- Ti6HCl12 (R-3): r²SCAN+rVV10 density ρ 3.19 g/cm³, E_hull (compound itself excluded from the hull) 18 meV/atom, cohesive energy 4.29 eV per atom
- AlOCl (P42/nmc): r2SCAN meta-GGA density ρ 2.78 g/cm³, E_hull (compound itself excluded from the hull) 61 meV/atom, cohesive energy 5.15 eV per atom [expt.: AlOCl (Pmmn): density 2.6 g/cm³ (powder, X-ray density, X-ray diffraction)]
- CuO (P6222): r2SCAN meta-GGA density ρ 6.77 g/cm³, E_hull (compound itself excluded from the hull) 85 meV/atom, cohesive energy 4.04 eV per atom [expt.: CuO (C2/c): density 6.4 g/cm³ (293 to 298 K), cohesive energy 744.8 kJ/mol, or 3.86 eV per atom (298.15 K, atomisation enthalpy at 298 K)]
- BaGa2Ge2 (I4/mmm): r2SCAN meta-GGA density ρ 5.93 g/cm³, E_hull (compound itself excluded from the hull) 102 meV/atom, cohesive energy 3.48 eV per atom, DOS(EF) 0.33 per eV per atom
- Sr2Mn4SbP3 (P4mm): r²SCAN+rVV10 density ρ 4.83 g/cm³, cohesive energy 4.01 eV per atom
- Ag2MgCl4 (Cmmm): r2SCAN meta-GGA density ρ 3.85 g/cm³, E_hull (compound itself excluded from the hull) 10 meV/atom, cohesive energy 3.09 eV per atom
- Cs2AuInBr6 (Fm-3m): r2SCAN meta-GGA density ρ 5.20 g/cm³, E_hull (compound itself excluded from the hull) 84 meV/atom, cohesive energy 2.76 eV per atom, DOS(EF) 0.14 per eV per atom
- RuV2O6 (P42/mnm): r²SCAN+U density ρ 5.46 g/cm³, E_hull (compound itself excluded from the hull) 19 meV/atom
- Li2Ti6H7 (Fm-3m): r2SCAN meta-GGA density ρ 3.71 g/cm³, cohesive energy 3.43 eV per atom, DOS(EF) 0.587 per eV per atom
- PbNi(SeO3)2 (Cmc21): r²SCAN+U density ρ 5.94 g/cm³, E_hull (compound itself excluded from the hull) -11 meV/atom [expt.: PbNi(SeO3)2 (β, orthorhombic): density 5.996 g/cm³ (single crystal, calculated from X-ray cell)]
- Cs2HfTe3 (C2/m): DFT (PBE) density ρ 4.14 g/cm³, cohesive energy 3.47 eV per atom
- Cs2ThI3Cl3 (R3): r2SCAN meta-GGA density ρ 4.00 g/cm³, E_hull (compound itself excluded from the hull) 13 meV/atom, cohesive energy 3.72 eV per atom